{"formula": "Cu₅AgNi", "sg": "No. 160", "xc": "WC", "density of states within about 0.2 eV of the Fermi energy [states/eV per atom]": 0.461, "spin polarisation in the vicinity of the Fermi level [%]": -15.52, "highest spin magnetic moment among all atomic sites [Bohr magnetons]": 0.235}